DFT results

- aqueous complexation reaction [Zn(H2O)6]2+ + NH3 = [Zn(NH3)(H2O)5]2+ + H2O: LC-ωPBE-D3(BJ)/SMD//B3LYP-D4 with no outer waters (remark: the same calculation in ωB97M-V/SMD missed its lab check; the method's mean absolute error on like measurements is 8.8 log units) log10 of the association constant at 25 °C 6.2
- substitution of H3SiO4⁻ for H2O in aqueous [In(H2O)6]³⁺ to form [In(H3SiO4)(H2O)5]²⁺, ligand, in any protonation state: silicate: r2SCAN-D4/SMD//B3LYP-D4 with 12 explicit outer waters (remark: the same calculation in ωB97M-V/SMD missed its lab check; the method's mean absolute error on like measurements is 1.9 log units) log10 of the association constant at 25 °C 4.2
- substitution of C2H3O2⁻ for H2O in aqueous [Cr(H2O)6]³⁺ to form [Cr(C2H3O2)(H2O)5]²⁺, ligand, in any protonation state: acetate: PBE0-D3(BJ)/SMD//B3LYP-D4 with 12 explicit outer waters (remark: the same calculation in ωB97M-V/SMD missed its lab check; the method's mean absolute error on like measurements is 2.2 log units) log10 of the association constant at 25 °C 5.1
- substitution of CH2N5⁻ for H2O in aqueous [Co(H2O)6]³⁺ to form [Co(CH2N5)(H2O)5]²⁺, ligand, in any protonation state: 5-aminotetrazolate: PBE0-D3(BJ)/SMD//B3LYP-D4 with no outer waters (remark: the same calculation in ωB97M-V/SMD missed its lab check; the method's mean absolute error on like measurements is 8.8 log units; a ligand is largely a radical, so the oxidation state is only formal) log10 of the association constant at 25 °C 31.2
- aqueous equilibrium [Ce(H2O)8]³⁺ + NH3 ⇌ [Ce(NH3)(H2O)8]³⁺: ωB97M-V/C-PCM//B3LYP-D4 with no outer waters (remark: the same calculation in ωB97M-V/SMD missed its lab check) log10 of the association constant at 25 °C 3.1
- Cl⁻ binding to [In(H2O)6]³⁺ in water to give [InCl(H2O)5]²⁺ and H2O: ωB97M-V/SMD//B3LYP-D4 with 12 explicit outer waters plus a DLPNO-CCSD(T) correction found without them (remark: the same calculation in ωB97M-V/SMD missed its lab check; the method's mean absolute error on like measurements is 2.3 log units) log10 of the association constant at 25 °C 3.2
- the aqueous equilibrium [Ru(H2O)6]³⁺ + HS⁻ ⇌ [Ru(HS)(H2O)5]²⁺ + H2O, ligand, in any protonation state: sulfide: PBE0-D3(BJ)/SMD//B3LYP-D4 with no outer waters (remark: the same calculation in ωB97M-V/SMD missed its lab check; the method's mean absolute error on like measurements is 8.8 log units) log10 of the association constant at 25 °C 29.7
- aqueous complexation reaction [Ni(NH3)(H2O)5]2+ + NH3 = [Ni(NH3)2(H2O)4]2+ + H2O: r2SCAN-D4/SMD//B3LYP-D4 with 12 explicit outer waters (remark: the same calculation in ωB97M-V/SMD missed its lab check; the method's mean absolute error on like measurements is 1.9 log units) log10 of the association constant at 25 °C 4.3